DFT results

Q: What does HSE06 ΔSCF on r2SCAN geometries give for an O atom (neighbours Zn at 1.92 Å (which has 4 O), Ga at 1.92 Å (4 O), Ga at 1.94 Å (4 O), Zn at 2.40 Å (4 O); 2.75 Å from the defect) at an O vacancy holding one H (charge +1; as H on metal; the missing O was bonded to 2 In and 2 Zn; nearest metals In at 2.0 Å, Zn at 2.2 Å, In at 2.2 Å, Zn at 2.3 Å and Ga at 3.4 Å) in InGaZnO4 (amorphous, low density, 5.24 g/cm³) (remark: not checked against measurements; a learned potential made the glass; without the cell's charged background, about 0.2 eV higher per unit of positive charge)?
A: The oxygen 1s core-level binding energy minus its mean value in the film without defects is 0.75 eV.